Simulation summary

Calculations on the reaction O-H* + HfI4 → O-HfI3* + HI at a full inhibitor layer of (dimethylamino)trimethylsilane (bound by SiMe3(NMe2) + H* → SiC3H9* + C2H7N; 2.5 per nm²), less one molecule per cell, on amorphous HfO2 with 6.7 OH per 100 Å² of surface (at a gas pressure of 10 Pa, in a 1.19 nm² simulation cell) with transition-state theory on optB88-vdW//r2SCAN+rVV10 (remark: not checked against measurements; a higher saddle may lie on the way; a lower path may exist; from a constrained structure, not a true saddle; one patch of a glass that a learned potential made; the rate leaves out the wait in a deeper state, so may be far too fast; the top may be a constrained point on the way into the layer; with estimated vibrations) yield a log10 of net reaction events per site per second at 150 °C, disregarding competing reactions of 3.4.
Calculations on the reaction Hf(NMe2)4 → Hf(NMe2)3* + NMe2* (Hf(NMe2)4 = tetrakis(dimethylamido)hafnium) at a full inhibitor layer of (tert-butyl)(dimethylamino)dimethylsilane (bound by SiMe2(tBu)(NMe2) → SiC8H20N* + ½ H2; 2.0 per nm²) on W(110) (clean surface) (lateral cell area: 1.48 nm²) with r2SCAN+rVV10 (remark: the inhibitors move aside, over an unknown barrier) yield a TS bond length of the reacting Hf–N pair of 2.66 Å and a TS bond length of the reacting N–W pair of 2.49 Å.
With r2SCAN+rVV10, we obtain for the reaction SiH3(NSi2H6) → SiH3* + NSi2H6* at a full inhibitor layer of aniline (bound by aniline → C6H6N* + ½ H2; 4.5 per nm²), less one molecule per cell, on bare TiN(100) (1.78 nm² cell) (remark: not checked against measurements) a reaction energy to the adsorbed products, relative to the separated reactants of -0.88 eV.
With r2SCAN+rVV10, we obtain for bis(cyclopentadienyl)cobalt adsorbed on a full inhibitor layer of acetic acid (bound by AcOH → C2H3O2* + ½ H2; 7.6 per nm²) on Ru(0001) (clean surface) (lateral cell area: 1.57 nm²) a d(C_mol···H_inh), shortest of 2.82 Å, a height of the precursor's Co relative to the undisturbed layer's topmost non-H atom of 4.7 Å and a Bader charge of the adsorbate of 0.04 e.
Calculations on the reaction [C5HF6O2]* + Ru(tmm)(CO)3 → [C5HF6O2]Ru(tmm)(CO)2* + CO (Ru(tmm)(CO)3 = tricarbonyl(trimethylenemethane)ruthenium) at a full inhibitor layer of hexafluoroacetylacetone (enol) (bound by Hhfac → C5HO2F6* + ½ H2; 2.7 per nm²) on Cu(111) (clean surface) (at a gas pressure of 10 Pa, in a 1.48 nm² simulation cell) with transition-state theory on r2SCAN+rVV10 (remark: not checked against measurements; an unconfirmed saddle; the separated products may be too high; with estimated vibrations) yield a log10 of net reaction events per site per second at 150 °C, disregarding competing reactions of -25.3, a log10 of net reaction events per site per second at 250 °C, disregarding competing reactions of -20.7 and a log10 of net reaction events per site per second at 350 °C, disregarding competing reactions of -17.5.
Calculations on the reaction MoOCl4 → MoOCl4(Cl)* (in which the surface's Si-Cl bond parts, with what it took from the surface in brackets) on Cl-terminated α-cristobalite SiO2(101) (4.9 Cl/nm²) (lateral cell area: 1.63 nm²) with optB88-vdW//r2SCAN+rVV10 (remark: not checked against measurements) yield a reaction energy to the adsorbed products, relative to the separated reactants of -0.39 eV.